Calculated properties

CsGeTeS₂ [P1] by WC (remark: doubtful: it includes the strain energy of another functional's geometry) -> energy of formation -0.57 eV/atom
Na₂LiO₃ [Cm] by RPA@r2SCAN -> energy of formation -1.33 eV/atom
Na6OSI2 [Fm-3m] by PBEsol+D3(BJ) -> energy of formation -1.56 eV/atom
Zr₆Ti₄AgPd [I4/mmm] by PBEsol -> energy of formation -0.11 eV/atom
Pd₂Pt₃Ag₄ [Fmm2] by HSE06 -> energy of formation -0.03 eV/atom
LaCu₂BiO₂S₂ [P4mm] by r²SCAN -> energy of formation -1.52 eV/atom
Cd₄Hg₂S₃Te₃ [Cm] by PBEsol -> energy of formation -0.35 eV/atom
Sr₂ZnCuAs₂ [P-6m2] by PBEsol -> energy of formation -0.74 eV/atom